Relaxed structures from a DFT study of the aqueous equilibrium [Ce(C3H2O4)2(H2O)4]⁻ ⇌ [Ce(C3H2O4)2(OH)(H2O)2]²⁻ + H2O + H⁺; ligand, in any protonation state: malonate

They can include metastable forms and fragments. Learned potentials proposed many of the starting structures.

A dissolved species (6 C, 1 Ce, 16 H and 14 O atoms, charge -1, doublet), relaxed in B3LYP-D4 in a continuum of water:
37
pbc="F F F"
Ce -0.023 -0.328 0.899
O 2.12 2.784 -1.665
C 3.426 2.899 -1.509
O 4.043 3.823 -2.019
C 4.133 1.823 -0.701
C 3.289 0.875 0.146
O 2.037 0.813 -0.104
O 3.87 0.192 1.015
H 4.902 2.299 -0.077
H 4.681 1.198 -1.43
O -4.023 -0.757 -3.545
C -3.375 -0.461 -2.52
O -2.194 0.026 -2.534
C -4.042 -0.664 -1.146
C -3.092 -1.331 -0.161
O -2.473 -0.589 0.668
O -2.927 -2.576 -0.238
H -4.325 0.331 -0.77
H -4.946 -1.273 -1.272
O -0.736 -0.986 3.48
O 2.024 -1.422 2.044
O 0.027 -1.242 -1.583
O -0.078 1.354 2.462
O -0.889 1.538 -0.735
O -0.504 -2.939 0.903
H -1.434 -2.945 0.543
H 2.789 -0.848 1.754
H -1.466 2.158 -0.266
H 0.538 2.097 2.527
H -0.562 -0.017 3.551
H -0.795 -0.887 -2.004
H -0.072 -2.206 -1.598
H -0.566 -3.313 1.794
H 1.818 1.981 -1.118
H -1.479 1.051 -1.372
H 1.999 -1.372 3.012
H -1.696 -1.082 3.569

A dissolved species (6 C, 1 Ce, 18 H and 15 O atoms, charge -1, doublet), relaxed in B3LYP-D4 in a continuum of water:
40
pbc="F F F"
Ce 0.268 0.537 -0.216
O -3.019 -1.973 -0.677
C -3.887 -1.619 -1.539
O -5.084 -1.983 -1.522
C -3.469 -0.682 -2.69
C -2.005 -0.285 -2.67
O -1.645 0.556 -1.785
O -1.212 -0.81 -3.495
H -4.092 0.222 -2.604
H -3.725 -1.177 -3.637
O 3.384 1.096 4.286
C 3.05 0.291 3.387
O 3.557 0.286 2.213
C 1.961 -0.739 3.684
C 0.627 -0.409 3.011
O 0.596 0.59 2.223
O -0.365 -1.14 3.243
H 2.271 -1.726 3.303
H 1.795 -0.837 4.766
O 1.227 -0.267 -2.545
O -0.934 2.759 0.498
O -1.93 -0.102 1.12
O 0.688 2.534 -1.945
O 2.308 -1.007 0.275
O -0.352 -1.981 -0.505
O 2.33 2.05 0.438
H -0.163 2.826 -2.308
H 1.738 -1.089 -2.505
H -1.566 -0.573 1.905
H -0.323 3.496 0.663
H 2.922 -1.117 -0.466
H 2.866 1.541 1.09
H -1.329 -2.035 -0.686
H 1.129 2.091 -2.689
H 2.936 2.274 -0.284
H -2.43 -0.763 0.594
H -1.419 2.644 1.33
H 2.842 -0.595 1.016
H 0.37 -0.503 -3.005
H 0.082 -2.38 -1.274

A dissolved species (6 C, 1 Ce, 14 H and 13 O atoms, charge -1, doublet), relaxed in B3LYP-D4 in a continuum of water:
34
pbc="F F F"
Ce 0.197 -0.097 0.649
O 0.932 -0.354 -3.353
C 0.122 -0.994 -4.103
O 0.295 -1.178 -5.327
C -1.178 -1.541 -3.48
C -1.041 -1.867 -2.003
O -1.266 -0.933 -1.168
O -0.679 -3.026 -1.67
H -1.491 -2.429 -4.044
H -1.939 -0.756 -3.614
O 0.996 1.977 1.585
C 0.45 3.077 1.946
O 1.021 4.184 1.885
C -0.972 3.007 2.508
C -2.022 2.402 1.568
O -1.754 1.282 1.012
O -3.099 3.011 1.41
H -1.296 4.005 2.823
H -0.935 2.358 3.4
O -0.626 -0.697 3.066
O 2.009 -1.046 -0.972
O 0.133 -2.719 0.869
O 2.275 -0.779 2.133
O 0.377 1.482 -1.422
H 0.118 -0.966 3.628
H 2.866 -0.028 2.304
H -0.211 -2.969 -0.036
H 1.143 2.076 -1.407
H 2.13 -2.003 -0.874
H -1.037 0.05 3.53
H 1.651 -0.913 -1.886
H -0.536 -3.031 1.497
H 2.843 -1.461 1.739
H 0.521 0.877 -2.194

A dissolved species (6 C, 1 Ce, 14 H and 13 O atoms, charge -1, doublet), relaxed in B3LYP-D4 in a continuum of water:
34
pbc="F F F"
Ce 0.144 -0.331 -0.532
O -0.464 -2.485 -1.485
C -0.184 -3.703 -1.215
O -0.54 -4.668 -1.921
C 0.614 -3.977 0.064
C 1.924 -3.191 0.163
O 1.847 -1.914 0.097
O 2.994 -3.811 0.319
H -0.019 -3.657 0.91
H 0.812 -5.05 0.158
O 1.372 2.944 1.417
C 0.395 3.752 1.237
O 0.479 4.812 0.58
C -0.941 3.362 1.872
C -1.515 2.077 1.277
O -1.14 1.754 0.103
O -2.318 1.396 1.962
H -0.81 3.219 2.954
H -1.683 4.162 1.724
O 0.92 0.359 1.862
O -1.703 -1.122 1.103
O 2.007 1.477 -0.785
O 0.873 -0.136 -3.019
O -2.139 0.024 -1.864
H -2.371 0.886 -1.477
H 0.921 0.757 -3.397
H -2.431 -1.571 0.648
H 1.755 -0.081 2.082
H 1.873 2.131 -0.053
H -2.086 -0.274 1.454
H 1.992 1.992 -1.605
H 1.124 1.336 1.827
H -2.046 0.184 -2.816
H 0.345 -0.653 -3.647

A dissolved species with 12 outer waters (6 C, 1 Ce, 36 H and 24 O atoms, charge -1, doublet), relaxed in B3LYP-D4 in a continuum of water:
67
pbc="F F F"
Ce 0.066 -0.206 0.155
O -2.23 0.302 -0.604
C -2.65 1.225 -1.38
O -3.672 1.911 -1.134
C -1.861 1.491 -2.651
C -0.483 2.12 -2.404
O 0.166 1.736 -1.37
O -0.052 2.949 -3.225
H -1.672 0.524 -3.144
H -2.431 2.127 -3.335
O 4.07 -1.08 -1.959
C 2.881 -0.704 -1.837
O 2.361 -0.382 -0.714
C 2.03 -0.581 -3.093
C 0.681 -1.299 -3.077
O 0.024 -1.347 -1.993
O 0.264 -1.785 -4.156
H 2.605 -0.899 -3.969
H 1.797 0.492 -3.214
O -0.943 -2.612 0.267
O -1.226 -0.394 2.49
O 1.46 -1.45 2.063
O 0.524 1.918 1.629
H -1.112 0.445 2.961
H 1.136 1.632 2.35
H 2.231 -2.036 1.834
H -1.682 -2.84 0.891
H -1.292 -2.773 -0.625
H 1.059 2.539 1.077
H 0.858 -1.991 2.595
H -2.186 -0.43 2.262
O -1.789 3.085 2.595
H -1.717 3.041 3.56
H -0.956 2.675 2.258
O -4.331 4.128 -2.606
H -5.082 4.511 -2.13
H -4.093 3.32 -2.089
O 2.381 0.802 3.266
H 2.493 0.789 4.227
H 2.08 -0.101 2.998
O -3.068 -3.14 1.872
H -3.462 -2.239 1.862
H -2.824 -3.296 2.797
O 2.139 3.234 -0.179
H 1.559 2.714 -0.785
H 2.853 2.617 0.09
O 3.897 1.22 0.896
H 3.361 0.595 0.352
H 3.502 1.155 1.79
O 5.391 -1.253 0.397
H 4.959 -1.197 -0.498
H 5.147 -0.397 0.801
O -4.255 2.233 1.586
H -4.091 2.148 0.618
H -3.388 2.521 1.954
O -3.782 -0.503 1.466
H -4.139 0.372 1.739
H -3.301 -0.275 0.629
O 3.551 -2.978 1.362
H 4.28 -2.374 1.049
H 3.938 -3.533 2.056
O -2.378 -2.502 -3.853
H -1.421 -2.263 -3.954
H -2.577 -2.283 -2.931
O 1.484 -4.113 -0.216
H 0.696 -3.594 0.039
H 2.223 -3.72 0.291

A dissolved species with 12 outer waters (6 C, 1 Ce, 36 H and 24 O atoms, charge -1, doublet), relaxed in B3LYP-D4 in a continuum of water:
67
pbc="F F F"
Ce -0.282 0.015 0.458
O -2.63 0.275 -0.292
C -3.311 1.334 -0.515
O -4.419 1.556 0.023
C -2.733 2.335 -1.502
C -1.356 2.893 -1.134
O -0.669 2.306 -0.242
O -0.963 3.914 -1.747
H -2.603 1.812 -2.465
H -3.425 3.17 -1.668
O 3.441 -0.458 -1.744
C 2.446 0.28 -1.544
O 2.013 0.56 -0.374
C 1.68 0.844 -2.727
C 0.339 0.132 -2.936
O -0.186 -0.447 -1.933
O -0.184 0.166 -4.071
H 2.272 0.785 -3.648
H 1.442 1.902 -2.528
O -0.894 -2.536 -0.016
O -1.871 -0.555 2.548
O 1.317 -1.579 1.842
O 0.606 1.589 2.334
H -1.709 0.108 3.263
H 1.308 1.114 2.845
H 1.98 -1.997 1.227
H -1.03 -2.951 0.864
H -1.759 -2.557 -0.49
H 1.065 2.397 1.981
H 0.763 -2.298 2.209
H -2.841 -0.487 2.358
O -2.693 -1.068 -4.093
H -1.803 -0.647 -4.045
H -2.848 -1.443 -3.203
O 3.91 1.403 1.379
H 3.294 1 0.716
H 4.802 1.281 1.02
O -3.186 -2.092 -1.437
H -3.173 -1.211 -0.989
H -4.046 -2.487 -1.225
O -0.89 -3.077 2.671
H -1.348 -2.212 2.82
H -1.252 -3.706 3.312
O 1.091 -3.758 -1.433
H 0.941 -4.715 -1.433
H 0.325 -3.361 -0.947
O 2.634 0.153 3.516
H 2.241 -0.601 3.018
H 3.265 0.548 2.875
O 2.56 -2.526 -3.516
H 2.962 -1.787 -3.017
H 1.994 -2.969 -2.85
O 3.103 -2.588 0.079
H 2.47 -3.102 -0.473
H 3.34 -1.82 -0.486
O -4.569 -0.217 2.125
H -4.585 0.389 1.339
H -5.012 -1.025 1.825
O 1.62 4.515 -1.121
H 0.681 4.284 -1.355
H 2.161 4.012 -1.748
O -1.342 1.542 4.24
H -0.599 1.728 3.617
H -0.918 1.359 5.092
O 2.165 3.634 1.449
H 2.924 3.018 1.377
H 1.976 3.925 0.524

A dissolved species with 12 outer waters (6 C, 1 Ce, 38 H and 25 O atoms, charge -1, doublet), relaxed in B3LYP-D4 in a continuum of water:
70
pbc="F F F"
Ce -0.34 -0.773 0.659
O -1.958 0.965 0.017
C -1.969 1.858 -0.88
O -2.987 2.559 -1.139
C -0.723 2.074 -1.729
C 0.596 2.125 -0.971
O 0.853 1.227 -0.119
O 1.402 3.056 -1.253
H -0.664 1.2 -2.399
H -0.838 2.965 -2.354
O 3.804 -0.81 -0.926
C 2.657 -1.324 -0.945
O 1.978 -1.554 0.104
C 2.075 -1.726 -2.293
C 0.64 -1.289 -2.594
O -0.234 -1.352 -1.668
O 0.379 -0.927 -3.763
H 2.059 -2.831 -2.302
H 2.735 -1.394 -3.101
O -0.03 -3.25 1.448
O -1.98 -0.946 2.748
O 2.406 -2.51 2.6
O 1.067 -0.107 2.803
H -2.108 -1.875 2.998
H 1.58 -0.933 2.961
H 2.528 -2.204 1.67
H 0.707 -3.294 2.089
H -0.831 -3.671 1.841
H 1.76 0.595 2.689
H 3.279 -2.786 2.917
H -1.643 -0.496 3.562
O -2.686 -1.98 0.209
H -3.254 -1.481 0.818
H -3.079 -1.8 -0.686
O -5.176 0.937 -1.179
H -4.43 1.581 -1.072
H -5.5 0.778 -0.279
O 3.961 1.901 -1.831
H 3.893 0.967 -1.549
H 3.102 2.299 -1.581
O -2.521 -4.238 1.853
H -2.741 -3.531 1.205
H -3.06 -4.04 2.633
O 3.081 1.69 2.551
H 3.764 1.086 2.149
H 3.425 1.917 3.429
O 0.261 5.525 -1.965
H 0.657 4.652 -1.751
H -0.708 5.365 -1.973
O -2.269 -0.273 -4.252
H -2.795 -0.617 -3.499
H -1.336 -0.511 -4.039
O 2.818 4.004 0.979
H 2.35 3.669 0.184
H 2.93 3.207 1.54
O 0.549 -4.722 -0.858
H 0.357 -4.205 -0.044
H 0.301 -5.63 -0.633
O 4.838 -0.009 1.426
H 4.906 -0.788 1.998
H 4.433 -0.346 0.58
O -3.858 -1.249 -2.116
H -4.503 -1.882 -2.465
H -4.394 -0.476 -1.79
O -0.739 0.431 4.752
H -0.551 -0.061 5.565
H 0.042 0.278 4.165
O -2.543 5.11 -2.031
H -2.73 4.188 -1.724
H -2.995 5.682 -1.392

A dissolved species with 12 outer waters (6 C, 1 Ce, 38 H and 25 O atoms, charge -1, doublet), relaxed in B3LYP-D4 in a continuum of water:
70
pbc="F F F"
Ce -0.358 -0.383 -0.282
O -2.318 0.918 -0.972
C -2.386 2.176 -1.124
O -3.175 2.906 -0.466
C -1.431 2.819 -2.115
C -0.006 2.907 -1.555
O 0.414 1.927 -0.853
O 0.685 3.912 -1.821
H -1.371 2.182 -3.012
H -1.772 3.817 -2.408
O 4.042 -0.097 -0.878
C 2.914 -0.491 -1.286
O 2.032 -0.957 -0.511
C 2.601 -0.371 -2.775
C 1.301 -1.07 -3.152
O 0.224 -0.584 -2.673
O 1.339 -2.092 -3.878
H 3.45 -0.761 -3.352
H 2.511 0.706 -2.992
O 0.196 -2.564 1.043
O -2.088 -0.705 1.695
O 2.056 -1.59 2.765
O 0.772 0.642 1.844
H -1.708 -0.817 2.598
H 1.184 -0.117 2.322
H 2.967 -1.394 2.416
H 0.89 -2.327 1.71
H -0.573 -2.866 1.551
H 1.531 1.19 1.528
H 2.164 -1.871 3.685
H -2.651 0.102 1.766
O -2.074 -2.089 -1.393
H -2.687 -1.59 -1.953
H -1.584 -2.71 -2.009
O 4.468 -0.942 1.707
H 4.318 -0.602 0.788
H 4.866 -0.201 2.188
O -1.11 -0.722 4.282
H -1.104 0.263 4.213
H -1.804 -0.927 4.926
O -3.195 -3.152 0.864
H -2.898 -2.895 -0.039
H -2.902 -2.371 1.38
O -3.391 1.717 1.98
H -3.423 2.167 1.097
H -4.276 1.807 2.362
O -1.952 -5.599 0.867
H -2.386 -4.715 0.975
H -1.715 -5.875 1.765
O 5.85 1.05 -2.586
H 6.542 1.404 -2.008
H 5.198 0.634 -1.971
O 0.332 -4.861 -0.56
H 0.484 -4.032 -0.058
H -0.461 -5.233 -0.107
O 2.699 2.176 0.608
H 1.963 2.191 -0.054
H 3.338 1.539 0.242
O -0.658 -3.779 -2.896
H -0.232 -4.222 -2.121
H 0.043 -3.215 -3.301
O -3.067 5.627 -0.552
H -3.115 4.636 -0.558
H -3.849 5.916 -1.046
O -0.693 6.351 -1.889
H -1.532 6.117 -1.433
H -0.197 5.503 -1.921
O -1.018 1.94 3.512
H -1.856 1.96 3.001
H -0.354 1.585 2.878

A dissolved species (6 C, 1 Ce, 9 H and 11 O atoms, charge -2, doublet), relaxed in B3LYP-D4 in a continuum of water:
27
pbc="F F F"
Ce 0.975 0.186 0.627
O -0.383 -0.577 -1.342
C -1.303 -1.429 -1.571
O -2.171 -1.307 -2.461
C -1.359 -2.687 -0.682
C -0.072 -2.876 0.101
O 0.786 -3.7 -0.303
O 0.113 -2.106 1.104
H -2.202 -2.545 0.013
H -1.576 -3.557 -1.316
O -1.115 0.721 1.801
C -2.093 1.502 1.544
O -3.082 1.648 2.294
C -2.047 2.283 0.226
C -0.78 3.124 0.041
O 0.342 2.514 0.071
O -0.897 4.355 -0.144
H -2.935 2.918 0.138
H -2.061 1.537 -0.587
O 2.621 1.219 -1.17
O 2.751 -1.652 -0.281
O 2.308 0.539 2.385
H 3.566 1.111 -0.976
H 2.468 2.178 -1.161
H 3.02 -1.48 -1.196
H 2.251 -2.499 -0.317
H 2.875 0.58 3.162

A dissolved species (6 C, 1 Ce, 7 H and 10 O atoms, charge -2, doublet), relaxed in B3LYP-D4 in a continuum of water:
24
pbc="F F F"
Ce -1.125 -0.136 -0.018
O -0.579 2.196 -0.581
C 0.408 2.915 -0.961
O 0.451 4.156 -0.851
C 1.627 2.205 -1.581
C 1.3 0.782 -1.995
O 1.084 0.518 -3.204
O 1.166 -0.074 -1.057
H 2.411 2.195 -0.806
H 1.987 2.801 -2.429
O -0.585 0.089 2.342
C 0.018 -0.661 3.186
O -0.014 -0.48 4.42
C 0.837 -1.831 2.629
C 0.023 -2.833 1.8
O -0.631 -2.375 0.801
O 0.048 -4.038 2.12
H 1.596 -1.401 1.954
H 1.345 -2.353 3.447
O -1.313 -0.83 -2.565
O -3.373 -0.084 -0.019
H -2.062 -0.445 -3.045
H -0.505 -0.463 -2.995
H -4.116 0.147 -0.591

A dissolved species (6 C, 1 Ce, 11 H and 12 O atoms, charge -2, doublet), relaxed in B3LYP-D4 in a continuum of water:
30
pbc="F F F"
Ce -0.139 0.805 -0.546
O 0.217 -0.722 -2.527
C 0.747 -1.874 -2.662
O 0.705 -2.541 -3.718
C 1.449 -2.486 -1.443
C 2.394 -1.539 -0.701
O 1.886 -0.49 -0.177
O 3.605 -1.834 -0.624
H 0.649 -2.77 -0.738
H 1.985 -3.392 -1.745
O 0.773 2.369 1.137
C 0.969 2.332 2.398
O 1.055 3.351 3.118
C 1.114 0.956 3.052
C -0.16 0.105 2.995
O -0.747 0.006 1.865
O -0.55 -0.463 4.037
H 1.886 0.4 2.494
H 1.439 1.063 4.092
O -1.75 -1.431 -0.145
O -2.07 0.766 -2.498
O 0.668 2.437 -1.924
O -2.396 1.84 0.485
H -1.678 -1.224 0.811
H -2.677 -1.263 -0.372
H -1.548 0.066 -2.938
H -2.887 0.329 -2.213
H 0.626 2.324 -2.884
H -2.346 1.324 1.31
H -3.221 1.558 0.061

A dissolved species (6 C, 1 Ce, 5 H and 9 O atoms, charge -2, doublet), relaxed in B3LYP-D4 in a continuum of water:
21
pbc="F F F"
Ce 0.362 -1.313 -1.053
O 2.222 -0.542 0.313
C 2.576 0.635 0.674
O 3.59 0.874 1.36
C 1.678 1.801 0.243
C 1.484 1.906 -1.275
O 0.965 0.898 -1.87
O 1.824 2.955 -1.856
H 0.683 1.619 0.685
H 2.075 2.743 0.636
O -0.721 -2.022 1.003
C -1.663 -1.477 1.678
O -2.14 -1.965 2.722
C -2.212 -0.141 1.164
C -2.764 -0.206 -0.266
O -1.96 -0.592 -1.185
O -3.948 0.126 -0.473
H -1.368 0.57 1.151
H -2.982 0.236 1.846
O 0.765 -3.036 -2.453
H 1.532 -3.069 -3.043
